Simulation summary

[r²SCAN+SOC] Hg1 Mg2 Se5 Zn2 in I-4m2, #119, (100) surface, film thickness 6.2 Å (remark: doubtful: it includes the strain energy of another functional's geometry): surface energy = 0.44 J m⁻²
[HSE06 hybrid DFT] Pt3 Rb2 S4 in Fmmm, #69, (110) surface, film thickness 8.3 Å (remark: doubtful: it includes the strain energy of another functional's geometry): surface energy = 1.00 J m⁻²
[DFT-LDA] TaNiAl2 in P4/mmm, (110) surface, 6.0 Å film (remark: doubtful: it includes the strain energy of another functional's geometry): surface energy = 2.24 J m⁻²
[r2SCAN meta-GGA] Au5 Co1 in P4/mmm, #123, (101) surface, film thickness 11.1 Å: surface energy = 1.09 J m⁻²
[DFT (PBEsol)] Fe1 Pt2 W1 in P4/mmm, #123, (110) surface, film thickness 5.8 Å: surface energy = 2.89 J m⁻²
[EAM (force field)] Pd1 Ta5 in Cmmm, #65, (100) surface, film thickness 6.9 Å: surface energy = 1.82 J m⁻²
[PET-OMat-S (machine-learned potential)] Ni2 Si2 Ta1 Ti1 in Amm2, #38, (010) surface, film thickness 3.9 Å: surface energy = 2.03 J m⁻²
[HSEsol+SOC] Zr2PdAl3 in P63/mmc, (10-10) surface, 13.9 Å film (remark: doubtful: it includes the strain energy of another functional's geometry): surface energy = 1.89 J m⁻²
[r2SCAN meta-GGA] Ba1 In2 Rh1 in Cmcm, #63, (001) surface, film thickness 4.0 Å: surface energy = 0.90 J m⁻²
[r²SCAN+SOC] Ca1 S3 Sn2 in I4/mmm, #139, (110) surface, film thickness 8.6 Å (remark: doubtful: the reference from which the result counts may be unsound): surface energy = 0.34 J m⁻²
[MACE-MPA-0 (machine-learned potential)] Ag6 O6 Te1 in R-3, #148, (11-20) surface, film thickness 10.3 Å: surface energy = 0.49 J m⁻²
[DFT (PBEsol)] Au2 Ga1 Zr1 in Fm-3m, #225, (110) surface, film thickness 7.0 Å: surface energy = 1.32 J m⁻²
[N12] SrMg2Ir2 in I4/mmm, (100) surface, 8.7 Å film: surface energy = 1.27 J m⁻²
[HSEsol] Br4 Hg1 Pb2 in C2/m, #12, (110) surface, film thickness 8.4 Å (remark: doubtful: it includes the strain energy of another functional's geometry): surface energy = 0.14 J m⁻²
[HSE06 hybrid DFT] Co3PdNi2 in P4/mmm, (101) surface, 4.9 Å film (remark: doubtful: it includes the strain energy of another functional's geometry): surface energy = 1.67 J m⁻²
[DFT (PBEsol)] Ni1 Pt3 W1 in C2/c, #15, (001) surface, film thickness 8.8 Å: surface energy = 2.30 J m⁻²
[DFT-LDA] Ge1 Ta1 Y1 in P4/nmm, #129, (100) surface, film thickness 8.0 Å (remark: doubtful: it includes the strain energy of another functional's geometry): surface energy = 2.01 J m⁻²
[HSE06 hybrid DFT] Cl6 Hg1 K2 Mn1 in P-1, #2, (110) surface, film thickness 10.8 Å (remark: not the ground state): surface energy = 0.05 J m⁻²
[MACE-MPA-0 (machine-learned potential)] FeCu8 in I4/mmm, (001) surface, 5.3 Å film (remark: not the ground state): surface energy = 1.42 J m⁻²
[PET-OMat-S (machine-learned potential)] Cr1 N3 Zr2 in Immm, #71, (010) surface, film thickness 9.0 Å: surface energy = 0.84 J m⁻²
[r2SCAN meta-GGA] Cd1 O2 Zn1 in Cmc2_1, #36, (010) surface, film thickness 12.6 Å: surface energy = 1.25 J m⁻²
[DFT (PBEsol)] In2 Mg1 Sr2 in P4/mbm, #127, (100) surface, film thickness 11.9 Å: surface energy = 0.66 J m⁻²
[PET-OMAD-S (machine-learned potential)] Al3 Cu1 Pd4 in P4/mmm, #123, (110) surface, film thickness 4.3 Å: surface energy = 1.35 J m⁻²
[DFT-LDA] Cl1 Cs1 H1 Rb1 in R3m, #160, (11-20) surface, film thickness 9.1 Å (remark: doubtful: it includes the strain energy of another functional's geometry): surface energy = 0.26 J m⁻²